DFT results

Formula, Symmetry, Case, Theory, Remark, Result
rhombohedral ordered CsRb1.5K0.5TaO4, R3, -, r2SCAN meta-GGA, -, static relative permittivity 6.9
tetragonal Er2 H6 Pd1, I4/mmm, -, r2SCAN meta-GGA, -, volume per atom 9.1 Å3/atom
Sc2Si4O11, C2/c, -, an optimally tuned hybrid, -, calculated band gap Eg 8.46 eV
NiCO3, R-3c, temperature: 300, "Boltzmann equation in PET-OMat, on a structure that the potential relaxed and DFT didn't", -, "mean lattice thermal conductivity κL at 300 K (BTE, machine learning potential) 11.13 W/(m K); lattice thermal conductivity (LTC) along the highest-LTC direction, MLFF-based BTE, 300 K 11.26 W/(m K); min. principal κL (300 K, BTE, MLIP) 11.07 W/(m K); κph anisotropy ratio (max/min, 300 K, MLFF + BTE) 1.02; isotopically pure mean κL at 300 K (MLIP, BTE) 11.37 W/(m K); average phonon broadening relative to mode frequency at 300 K from the BTE with a machine-learning force field 1.14 %"
orthorhombic ordered AuIn0.5Ga0.5Te2, Pccm, -, r2SCAN meta-GGA, -, crystallographic density Dx 7.06 g/cm^3; decomposition energy ΔEd (compound minus competing phases) 10 meV per atom; energy of cohesion 2.95 eV per atom
rhombohedral La4 O12 Ti3, R-3, temperature: 300, HSE06 hybrid DFT, -, HSE06 lattice thermal conductivity κ_lat in the c direction at 300 K from the phonon Boltzmann equation 2.35 W/(m K)
orthorhombic Ni2 O7 Tl2, Imma, "(121) surface plane, nonmagnetic calculation", r²SCAN+U, may be polar, surface energy per unit area 1.23 J/m^2
Zn2GeON2, I-4m2, "temperature: 300, grain: 20", r2SCAN meta-GGA, -, "LTC in the direction of easiest heat flow at 300 K from the phonon Boltzmann equation at the r2SCAN level 56.49 W/(m K); r2SCAN-BTE orientationally averaged lattice thermal conductivity at 300 K in the isotopically pure limit 57.67 W/(m K); four-phonon scattering rate of heat-carrying phonons normalized to their total rate at 300 K (Boltzmann equation, r2SCAN functional) 6.6 %; cutoff MFP giving half of the total lattice thermal conductivity at 300 K by the BTE with the r2SCAN meta-GGA 251.9 nm; lattice contribution to the thermal conductivity along a at 300 K (Boltzmann transport, r2SCAN functional) 56.49 W/(m K); b-axis κl at T = 300 K obtained by solving the BTE with the r²SCAN functional 56.49 W/(m K)"